{"formula": "strontium lutetium oxide", "sg": "Fd-3m", "case": "lattice fixed to that of CaLu2O4", "xc": "DD-RSH-CAM", "theoretical band gap [eV]": 6.79}